Calculated properties

- MgCdZn2O4 (space group Pm): SevenNet-l3i5 (machine-learned potential) volume 13 Å³ per atom